When Sb on the Si site at the coincidence interface between tetragonal MoSi$_{2}$(110) and Ta-terminated TaN(0001) in the WC structure (A = 0.71 nm² per solute, coincidence lattice of 4:9 surface meshes, azimuthal rotation 0.1°, TaN strained by 2.8% and 2.5%) is calculated with RPBE (remark: not checked against measurements; an idealized interface, with no sites tried inside the TaN), the energy of the solute at its most stable segregation site minus that on a substitutional site in bulk MoSi$_{2}$ is -0.25 eV. We ran DFT (r2SCAN) on B_Si at the coincidence interface of tetragonal MoSi$_{2}$(110) with elemental Ti(0001) (substituted for Si at a distance of 3.5 Å from the interface, solute areal density 1/(0.71 nm²), lattice-matched with 4:9 surface cells at a relative rotation of 0.1°, Ti lattice strained 2.8% and 2.5%) (remark: not checked against measurements; an idealized interface, with no sites tried inside the Ti; a lower structure may exist; a lower, rearranged form isn't counted) and found that its segregation energy relative to a substitutional site in bulk MoSi$_{2}$ (negative = favorable segregation) is -0.20 eV. When substitutional Al on a Si site at the tetragonal MoSi$_{2}$(110)/bcc Ta(110) coincidence interface (1.06 nm² of interface per solute atom, supercell with 3:7 surface cells, rotation angle 24.7°, in-plane strains in Ta of 1.4% and -3.1%) is calculated with RPBE (remark: not checked against measurements; an idealized interface, with no sites tried inside the Ta), the energy of the solute at its most stable segregation site minus that on a substitutional site in bulk MoSi$_{2}$ is 0.15 eV. We ran DFT (r2SCAN) on Mn in place of Mo at the coincidence heterointerface of tetragonal MoSi$_{2}$(110) and Si-terminated zinc-blende (3C) SiC(111) (solute at an Mo site, 1.3 Å from the interface plane, 0.71 nm² of interface per solute atom, matching 4:9 surface unit cells, rotated 0.1°, SiC at -2% and -2.3% strain) (remark: not checked against measurements; an idealized interface, with no sites tried inside the SiC) and found that its segregation energy relative to a substitutional site in bulk MoSi$_{2}$ (negative = favorable segregation) is -0.82 eV.